Formula & System & Theory & Remark & E_form (E_F at midgap) [eV] & Favoured charge state with the Fermi energy at the middle of the band gap [e] & Formation energy in the -1 charge state with the Fermi level at the valence band maximum [eV] \\
\hline
luzonite Ga0.75Al0.25As & Mg substituting for Al, ordered alloy, elemental reference states for all atomic chemical potentials & DFT-HSE06 & not checked against measurements & 0.44 & -1 & 1.28 \\